In3AlN2Sb2 (Cmm2) was studied in r2SCAN, where its mean atomic volume equals 22 Å^3/atom.
Within PET-OMAD-S (machine-learned potential), HfZr3O8 (Amm2) (+0.5% uniaxial strain along [100]) is found to have a mean atomic volume of 11 Å^3/atom.
Within PBE, ReMoO6 (P4/mmm) is found to have a mean atomic volume of 14 Å^3/atom.
GaCoO3 (Pm-3m) was studied in SevenNet-l3i5 (machine-learned potential), where its mean atomic volume equals 10 Å^3/atom.